Computed values

RbKPdCl4 (#47) by r2SCAN meta-GGA => mean atomic volume 31.0 Å^3/atom
CoNi2Ga (#123) by r²SCAN+rVV10 => mean atomic volume 11.2 Å^3/atom
Mo6AlSi (#200) by HSE03 => mean atomic volume 14.6 Å^3/atom
Sc4PdNi2Cu (#166), +1% biaxial strain in the (10-10) plane by HSE06 hybrid DFT => mean atomic volume 16.9 Å^3/atom